At the GGA-PBE level, rhombohedral WNi₂CoO₆ (R3) (under 4 GPa pressure) shows a lattice constant a of 5.017 angstrom, a c of 14.05 angstrom, a crystallographic density D_x of 7.419 g/cm3, an average nearest-neighbor distance of 1.949 angstrom, a shortest W nearest-neighbour distance of 1.896 angstrom and a maximum distance from W to its first-shell neighbors of 2.009 angstrom.
According to GGA-PBE, Cu6InBi (Pmm2) (+2.4% biaxial strain in the (001) plane) has a lattice constant a of 4.365 angstrom, a cell parameter along the b axis of 5.813 angstrom, a c of 4.974 angstrom, a crystallographic density D_x of 9.275 g/cm3, an average nearest-neighbor distance of 2.629 angstrom and a shortest In nearest-neighbour distance of 2.789 angstrom.
According to GGA-PBEsol, rhombohedral VTaHfC₂ (R3m) has a lattice constant a of 3.108 angstrom, a c of 21.95 angstrom, a crystallographic density D_x of 11.78 g/cm3 and an average nearest-neighbor distance of 2.146 angstrom.
According to r2SCAN meta-GGA, tetragonal Ni₄CoSi₁₀ (I4/m) ((001) plane strained biaxially by +1%) has a lattice constant a of 8.538 angstrom, a c of 5.297 angstrom, a crystallographic density D_x of 4.942 g/cm3, an average nearest-neighbor distance of 2.312 angstrom, a shortest Co nearest-neighbour distance of 2.310 angstrom and a maximum distance from Co to its first-shell neighbors of 2.310 angstrom.